Crystal; Space group; Theory; Mean atomic volume [A^3/atom]
InAl2NAs2; P3m1, No. 156; DFT (r2SCAN); 20
Au3InAl2; P4/mmm, No. 123; DFT (r2SCAN); 18